DFT results

According to DFT-r2SCAN, rhombohedral KHCl2 [R-3m] has a theoretical density of 1.499 g/cc, a mean distance to the closest neighbouring atom of 1.954 Å, a cell length a of 4.871 Å, a lattice constant c of 17.95 Å and an average distance from the K site to its 6 nearest neighbors of 3.159 Å.
According to DFT-PBEsol, orthorhombic FeN2 [Pnnm] has a theoretical density of 6.312 g/cc, a mean distance to the closest neighbouring atom of 1.522 Å, a cell length a of 3.823 Å, a cell length b of 4.565 Å, a lattice constant c of 2.528 Å and an average distance from the Fe site to its 6 nearest neighbors of 1.934 Å.
According to DFT-PBEsol, tetragonal AlCu2W [P4/mmm] has a theoretical density of 10.77 g/cc, a mean distance to the closest neighbouring atom of 2.551 Å, a cell length a of 2.765 Å, a lattice constant c of 6.815 Å and an average distance from the Cu site to its 12 nearest neighbors of 2.652 Å.
According to DFT-r2SCAN, tetragonal GaAgZr [I4mm] has a theoretical density of 8.212 g/cc, a mean distance to the closest neighbouring atom of 2.797 Å, a cell length a of 3.064 Å, a lattice constant c of 11.58 Å and an average distance from the Ga site to its 12 nearest neighbors of 2.897 Å.